Calculations on the reaction [C2F3O2]* + MoO2Cl2 → Cl* + [C2F3O2]MoO2Cl* at a full inhibitor layer of CF3COOH (bound by CF3COOH + OH* → C2O2F3* + H2O; 3.6 per nm²), less one molecule per cell, on amorphous Al2O3 surface with an OH density of 7.2 nm⁻² (lateral cell area: 1.11 nm²) with ωB97M-V//r²SCAN+rVV10 (remark: not checked against measurements; one patch of a glass that a learned potential made; the slab has a lower form) yield an E_TS relative to the separated reactants of 0.37 eV and an activation energy E_a referenced to the adsorbed state of 1.49 eV.